With DFT-r2SCAN, we obtain for hexagonal HfMnC (space group P-62m, hexagonal) (-0.8% (0001) biaxial strain) an atomic volume of 10.9 Å^3/atom.
Calculations on Ti2AlC MAX phase (space group P63/mmc, hexagonal) with MS-PBEl yield an atomic volume of 14.0 Å^3/atom.
Calculations on SrCaBi6 (space group Cmmm) (P4/mmm order) with MACE-MPA-0 (machine-learned potential) yield an atomic volume of 32.1 Å^3/atom.
With SevenNet-l3i5 (machine-learned potential), we obtain for trigonal SrSbAsO6 (space group P-31m, trigonal) an atomic volume of 14.0 Å^3/atom.
Calculations on monoclinic Au2InPd7Sn2 (space group Cm, monoclinic) with DFT-r2SCAN yield an atomic volume of 16.7 Å^3/atom.
Calculations on C2H6Se6 (space group P21/c) (-1.5% uniaxial strain along [010]) with HSE06+D3 yield an atomic volume of 20.5 Å^3/atom.
Calculations on tetragonal Lu2MnIr4As3 (space group P-4m2, tetragonal) with DFT-PBEsol (remark: not the ground state) yield an atomic volume of 16.8 Å^3/atom.
Calculations on RuSi2 (space group P4/mmm) with MACE-MPA-0 (machine-learned potential) yield an atomic volume of 14.2 Å^3/atom.